Computed values

According to TASK on r2SCAN geometries, the F-43m AlP host with selenium incorporated at 3.12% of the phosphorus lattice positions (7.6×10²⁰ cm⁻³) (periodic neutral impurities, r2SCAN lattice of the undoped host, spin-orbit coupling neglected) (remark: not checked against measurements) has a doping-induced shift of the lowest level of the split conduction band edge of -0.208 eV, a CB-edge spectral weight in the lowest split level of 33 %, a shift of the second-lowest split CBM level upon doping of -0.014 eV and a fraction of conduction-band-edge spectral weight in the second lowest of the split levels of 67 %.

According to TASK on r2SCAN geometries, the F-43m InP host with boron incorporated at 3.12% of the indium lattice positions (6.1×10²⁰ cm⁻³) (periodic dopant array, charge state q = 0, cell fixed to the undoped r2SCAN+rVV10 lattice, no SOC) (remark: not checked against measurements) has a doping-induced shift of the lowest level of the split conduction band edge of -0.226 eV, a CB-edge spectral weight in the lowest split level of 79 %, a shift of the second-lowest split CBM level upon doping of 0.390 eV and a fraction of conduction-band-edge spectral weight in the second lowest of the split levels of 18 %.

At the LAK on r2SCAN geometries level, Zn2SnO4 (P4122) with 12.5% of the Zn sites occupied by Ta (3.1×10²¹ cm⁻³) (periodically repeated neutral dopants, site with 6 O neighbors and point symmetry 1, r2SCAN lattice constants of the pristine host, no SOC) (remark: not checked against measurements; its carriers are neither clearly free nor bound; the conduction band edge is ill-defined) shows a doping-induced shift of the lowest majority-spin CBM sublevel of -1.135 eV, a spectral weight of the lowest level arising from conduction-band-edge splitting in the majority-spin channel of 48 %, a shift ΔE of the second-lowest CBM-derived majority-spin level upon doping of 0.674 eV, a majority-spin weight of the second-lowest level split from the CBM of 11 %, a shift on doping of the third-lowest level of the split conduction band edge (majority spin) of 0.931 eV and a spectral weight of the third-lowest level into which the conduction band edge splits, majority spin of 32 %.

According to LAK on r2SCAN geometries, CdTe (F-43m) with In on 6.25% of the Cd sites (9.0×10²⁰ cm⁻³) (periodic array of neutral dopants, at the undoped r2SCAN+rVV10 lattice, no spin-orbit coupling) (remark: not checked against measurements; its carriers are neither clearly free nor bound; the conduction band edge is ill-defined) has a doping-induced shift of the lowest majority-spin CBM sublevel of -0.330 eV, a spectral weight of the lowest level arising from conduction-band-edge splitting in the majority-spin channel of 79 %, a shift ΔE of the second-lowest CBM-derived majority-spin level upon doping of 0.673 eV and a majority-spin weight of the second-lowest level split from the CBM of 20 %.

According to DFT-r2SCAN, the F-43m AlAs host with sulfur incorporated at 1.56% of the arsenic lattice positions (3.4×10²⁰ cm⁻³) (periodic neutral impurities, r2SCAN lattice of the undoped host, spin-orbit coupling neglected) (remark: not checked against measurements) has a doping-induced shift of the lowest level of the split conduction band edge of -0.069 eV, a CB-edge spectral weight in the lowest split level of 31 %, a shift of the second-lowest split CBM level upon doping of -0.014 eV and a fraction of conduction-band-edge spectral weight in the second lowest of the split levels of 66 %.

At the TASK on r2SCAN geometries level, MgZnO2 (Pmc21) with Ge on 12.5% of the Mg sites (2.6×10²¹ cm⁻³) (ordered alloy, periodic array of neutral dopants, at the undoped r2SCAN lattice, no spin-orbit coupling) (remark: not checked against measurements; the host is distorted throughout the cell; the conduction band edge is ill-defined) shows a doping-induced shift of the lowest level of the split conduction band edge of -2.613 eV, a CB-edge spectral weight in the lowest split level of 25 %, a shift of the second-lowest split CBM level upon doping of 0.682 eV and a fraction of conduction-band-edge spectral weight in the second lowest of the split levels of 67 %.

According to HSE06 on r2SCAN geometries, rhombohedral InGaZnO4 (R3m) with Sb substituting for 11.1% of the Zn (1.4×10²¹ dopants per cm³) (host crystal with unmixed Ga and Zn layers at its undoped r2SCAN lattice constants, regularly spaced neutral dopants on sites with mirror symmetry only, without spin-orbit effects) (remark: not checked against measurements; another form is close in energy, and other methods may prefer it) has a doping-induced shift of the lowest level of the split conduction band edge of -1.664 eV, a CB-edge spectral weight in the lowest split level of 32 %, a shift of the second-lowest split CBM level upon doping of 0.336 eV and a fraction of conduction-band-edge spectral weight in the second lowest of the split levels of 66 %.

According to TASK on r2SCAN geometries, Mo_Mg-doped MgZnO2 (Pmc21) at 6.25% site fraction, 1.3×10²¹ Mo/cm³ (ordered alloy, periodic array of neutral dopants, at the undoped r2SCAN lattice, site symmetry 1, no spin-orbit coupling) (remark: not checked against measurements; another form is close in energy, and other methods may prefer it; its carriers are neither clearly free nor bound; the conduction band edge is ill-defined) has a doping-induced shift of the lowest majority-spin CBM sublevel of -0.405 eV, a spectral weight of the lowest level arising from conduction-band-edge splitting in the majority-spin channel of 55 %, a shift ΔE of the second-lowest CBM-derived majority-spin level upon doping of 0.076 eV and a majority-spin weight of the second-lowest level split from the CBM of 41 %.

According to HSE06 on r2SCAN geometries, C_B-doped cubic BN (F-43m) at 3.12% B-site occupancy (2.7×10^21 cm^-3) (ordered neutral dopants, r2SCAN lattice parameters of the pristine host, site symmetry 3m, spin-orbit coupling neglected) (remark: not checked against measurements) has a doping-induced shift of the lowest majority-spin CBM sublevel of -2.560 eV, a spectral weight of the lowest level arising from conduction-band-edge splitting in the majority-spin channel of 8 %, a shift ΔE of the second-lowest CBM-derived majority-spin level upon doping of 0.033 eV, a majority-spin weight of the second-lowest level split from the CBM of 66 %, a shift on doping of the third-lowest level of the split conduction band edge (majority spin) of 0.461 eV and a spectral weight of the third-lowest level into which the conduction band edge splits, majority spin of 24 %.

At the HSE06 on r2SCAN geometries level, the F-43m ZnTe host with aluminum incorporated at 3.12% of the zinc lattice positions (5.6×10²⁰ cm⁻³) (periodic dopant array, charge state q = 0, cell fixed to the undoped r2SCAN+rVV10 lattice, no SOC) (remark: not checked against measurements) shows a doping-induced shift of the lowest level of the split conduction band edge of -0.098 eV, a CB-edge spectral weight in the lowest split level of 91 %, a shift of the second-lowest split CBM level upon doping of 0.225 eV and a fraction of conduction-band-edge spectral weight in the second lowest of the split levels of 8 %.

At the LAK on r2SCAN geometries level, substitutionally Ge-doped MgZnO2 (Pmc21), Ge_Mg on 3.12% of the Mg sites, 6.6×10²⁰ cm⁻³ (ordered alloy phase, periodic dopants in the neutral charge state, undoped r2SCAN lattice vectors, spin-orbit effects omitted) (remark: not checked against measurements) shows a doping-induced shift of the lowest level of the split conduction band edge of -1.424 eV, a CB-edge spectral weight in the lowest split level of 15 %, a shift of the second-lowest split CBM level upon doping of 0.207 eV and a fraction of conduction-band-edge spectral weight in the second lowest of the split levels of 83 %.

At the HSE06 on r2SCAN geometries level, Sn_Mg-doped MgZnO2 (Pmc21) at 6.25% site fraction, 1.3×10²¹ Sn/cm³ (ordered alloy phase, periodic dopants in the neutral charge state, undoped r2SCAN lattice vectors, spin-orbit effects omitted) (remark: not checked against measurements; the conduction band edge is ill-defined) shows a doping-induced shift of the lowest level of the split conduction band edge of -2.057 eV, a CB-edge spectral weight in the lowest split level of 27 %, a shift of the second-lowest split CBM level upon doping of 0.518 eV and a fraction of conduction-band-edge spectral weight in the second lowest of the split levels of 70 %.

At the LAK on r2SCAN geometries level, 4H-SiC (P63mc) with Se on 2.78% of the C sites (1.3×10²¹ cm⁻³) (periodic array of neutral dopants, site beside 4 Si (hexagonal), at the undoped r2SCAN lattice, site symmetry m, no spin-orbit coupling) (remark: not checked against measurements; another form is close in energy, and other methods may prefer it; the conduction band edge is ill-defined) shows a doping-induced shift of the lowest level of the split conduction band edge of -0.918 eV, a CB-edge spectral weight in the lowest split level of 28 %, a shift of the second-lowest split CBM level upon doping of -0.085 eV, a fraction of conduction-band-edge spectral weight in the second lowest of the split levels of 50 %, a ΔE on doping (3rd-lowest sublevel of the split CB edge) of 0.373 eV and a share of spectral weight in the third-lowest sublevel of the split CBM of 15 %.

According to LAK on r2SCAN geometries, P-4m2 InAlP2 doped with 6.8×10^20 cm^-3 S on P sites (3.12% substitution) (ordered alloy phase, periodic dopants in the neutral charge state, undoped r2SCAN lattice vectors, spin-orbit effects omitted) (remark: not checked against measurements) has a doping-induced shift of the lowest level of the split conduction band edge of -0.115 eV, a CB-edge spectral weight in the lowest split level of 43 %, a shift of the second-lowest split CBM level upon doping of 0.013 eV and a fraction of conduction-band-edge spectral weight in the second lowest of the split levels of 50 %.